RbAcAu2Sb2 in P-3m1; r2SCAN+rVV10; mean Bader basin volume (Rb): 29.1 Å³; mean Bader basin volume (Ac): 25.4 Å³; mean Bader basin volume (Au): 30.5 Å³; mean Bader basin volume (Sb): 35.2 Å³
C16H16Se4 in P2_1/c; r2SCAN+rVV10; mean Bader basin volume (C): 12.0 Å³; mean Bader basin volume (H): 6.2 Å³; mean Bader basin volume (Se): 28.9 Å³
Ta5Nb in Cmmm; r2SCAN; mean Bader basin volume (Ta): 18.3 Å³; mean Bader basin volume (Nb): 16.8 Å³
FeRh6Ir in Fm-3m; r2SCAN; mean Bader basin volume (Fe): 9.9 Å³; mean Bader basin volume (Rh): 14.0 Å³; mean Bader basin volume (Ir): 15.3 Å³
Ca4AsP2 in I-42d; r2SCAN; mean Bader basin volume (Ca): 14.2 Å³; mean Bader basin volume (As): 38.5 Å³; mean Bader basin volume (P): 36.9 Å³
Y4Mg5Zr in P4/mmm; r2SCAN; mean Bader basin volume (Y): 23.5 Å³; mean Bader basin volume (Mg): 25.6 Å³; mean Bader basin volume (Zr): 42.6 Å³
SrLa2Mn3O9 in P-3c1; r2SCAN+U; mean Bader basin volume (Sr): 15.3 Å³; mean Bader basin volume (La): 17.3 Å³; mean Bader basin volume (Mn): 7.0 Å³; mean Bader basin volume (O): 11.6 Å³
Y2MgN in P63/mmc; r2SCAN; mean Bader basin volume (Y): 19.1 Å³; mean Bader basin volume (Mg): 33.9 Å³; mean Bader basin volume (N): 16.3 Å³
BaYPd2Al4 in Amm2; r2SCAN; mean Bader basin volume (Ba): 25.9 Å³; mean Bader basin volume (Y): 18.9 Å³; mean Bader basin volume (Pd): 32.6 Å³; mean Bader basin volume (Al): 16.1 Å³
Sc3Ag2 in I4/mmm; r2SCAN; mean Bader basin volume (Sc): 14.8 Å³; mean Bader basin volume (Ag): 29.1 Å³
rubidium indium diselenide in C2/c; r2SCAN+rVV10; mean Bader basin volume (Rb): 29.5 Å³; mean Bader basin volume (In): 20.7 Å³; mean Bader basin volume (Se): 41.1 Å³
TaNb6Sb in Amm2; r2SCAN; mean Bader basin volume (Ta): 18.9 Å³; mean Bader basin volume (Nb): 17.3 Å³; mean Bader basin volume (Sb): 23.6 Å³
SrIr2InSn in P4/nmm; r2SCAN; mean Bader basin volume (Sr): 18.5 Å³; mean Bader basin volume (Ir): 26.6 Å³; mean Bader basin volume (In): 19.5 Å³; mean Bader basin volume (Sn): 19.7 Å³
Ti2Pd3Pt in Cmmm; r2SCAN; mean Bader basin volume (Ti): 10.0 Å³; mean Bader basin volume (Pd): 17.2 Å³; mean Bader basin volume (Pt): 18.8 Å³
EuHfO3Cl in C2/m; r2SCAN; mean Bader basin volume (Eu): 16.1 Å³; mean Bader basin volume (Hf): 10.3 Å³; mean Bader basin volume (O): 14.9 Å³; mean Bader basin volume (Cl): 29.6 Å³
Y5AuAl4 in P4/mmm; r2SCAN; mean Bader basin volume (Y): 17.3 Å³; mean Bader basin volume (Au): 31.0 Å³; mean Bader basin volume (Al): 29.2 Å³
Ba2TaN3 in Cmce; r2SCAN; mean Bader basin volume (Ba): 26.2 Å³; mean Bader basin volume (Ta): 12.3 Å³; mean Bader basin volume (N): 19.2 Å³
LaRuPdSi2 in I-4m2; r2SCAN; mean Bader basin volume (La): 20.5 Å³; mean Bader basin volume (Ru): 19.2 Å³; mean Bader basin volume (Pd): 18.6 Å³; mean Bader basin volume (Si): 15.5 Å³
FePSe in Pmn21; r2SCAN; mean Bader basin volume (Fe): 10.1 Å³; mean Bader basin volume (P): 16.1 Å³; mean Bader basin volume (Se): 18.6 Å³
Ca2ScPd5Zn2 in P4/mbm; r2SCAN; mean Bader basin volume (Ca): 13.1 Å³; mean Bader basin volume (Sc): 11.2 Å³; mean Bader basin volume (Pd): 23.2 Å³; mean Bader basin volume (Zn): 13.2 Å³
ZnGaSn2 in P4/mmm; r2SCAN; mean Bader basin volume (Zn): 18.0 Å³; mean Bader basin volume (Ga): 19.9 Å³; mean Bader basin volume (Sn): 25.1 Å³
ordered ScSe0.5S0.5 in P6_3/mmc; r2SCAN; mean Bader basin volume (Sc): 11.0 Å³; mean Bader basin volume (Se): 28.8 Å³; mean Bader basin volume (S): 24.8 Å³
Sc8PdGa2 in C2/m; r2SCAN; mean Bader basin volume (Sc): 16.1 Å³; mean Bader basin volume (Pd): 37.7 Å³; mean Bader basin volume (Ga): 35.3 Å³
CoPt2 in Immm; r2SCAN; mean Bader basin volume (Co): 10.0 Å³; mean Bader basin volume (Pt): 16.1 Å³